First-principles data

crystal	space group	system	measured	method	remark	computed VBM–CBM gap [eV]
cinnabar (mercury sulfide)	P3<sub>2</sub>21, no. 154	uniaxially strained by -0.75% along [0001]	unstrained HgS (hexagonal, P3121): band gap = 2.0 eV (300 K)	SCAN+rVV10	-	1.8
LuZrPSe	R3m	on the lattice of ScZrPSe	-	DFT (PBEsol)	-	0.0
intermetallic Ta<sub>3</sub>Al<sub>2</sub>	P4/mbm, no. 127	-	-	hybrid DFT (HSE06)	-	0.0
Ag8InSn3	Imm2	-	-	r2SCAN+SOC	-	0.0
calcium-intercalated graphite (C<sub>6</sub>Ca)	-	-	band gap = 0 eV (a metal, no gap)	HSEsol	-	0.0
Sr2SnPbSi	Pm	-	-	hybrid DFT (HSE06)	-	0.0
Cr<sub>2</sub>O<sub>6</sub>SbSc	R3, no. 146	-	-	hybrid DFT (HSE06)	not the ground state	2.8
NOV	P2<sub>1</sub>/c, no. 14	-	-	hybrid DFT (HSE06)	-	1.5
W2TaAl	P42/mmc	-	-	HISS	-	0.0
rock salt magnesium selenide	Fm-3m, no. 225	uniaxial strain ∥ [111]: -2.25%, transverse dimensions constant	unstrained MgSe (zincblende, F-43m): band gap = 4.0 eV	PBE0-1/3	-	3.8
cobalt silicide Co<sub>3</sub>Si	P6<sub>3</sub>/mmc, no. 194	(10-10)-plane biaxial strain: +3%, cell clamped out of plane	unstrained Co3Si (phase not stated): band gap = 0 eV (metallic, no gap)	DFT (LDA)	-	0.0
ruthenium platinum oxide RuPtO<sub>4</sub>	Cmmm, no. 65	biaxially strained by -1.2% in the (001) plane	-	PBEsol+DMFT	-	0.0
AlPSi	Cm, no. 8	-	-	r2SCAN+D3(BJ)	-	1.4
cadmium tin sulfide CdSnS<sub>2</sub>	C2/m, no. 12	-	-	M06-HF	-	3.8
HfNi4Au	F-43m	-	-	hybrid DFT (HSE06)	-	0.0
molybdenum tin oxide MoSnO<sub>4</sub>	P2<sub>1</sub>3, no. 198	-	-	DD-RSH-CAM	-	4.8